First-principles data

crystal	space group	method	remark	enthalpy of formation [eV atom⁻¹]	expt.
TiBr2 (titanium dibromide)	P-3m1	optB86b-vdW	-	-1.1	formation enthalpy -405.4 kJ/mol (298.15 K)
Ca2ZnSi2O7	P-421m	DFT (PBEsol)	-	-2.8	-
calcite-type VBO3	R-3c	r2SCAN meta-GGA	-	-2.6	-
tetragonal Pb2CsBr5	I4/mcm	HSE06, corrected for spin-orbit coupling	-	-1.2	-
Laves phase Bi2Cs	-	BEEF-vdW	-	-0.3	-
3R-zirconium dichloride	-	revTPSS	it relaxed far from the starting structure	-1.8	ZrCl2 (phase not stated): formation enthalpy -502 kJ/mol (298.15 K)
Mn3Sm2Sb4S12	C2/m	BLYP	-	-0.8	-
rhombohedral CsGeCl3	R3m	HSEsol	-	-1.4	-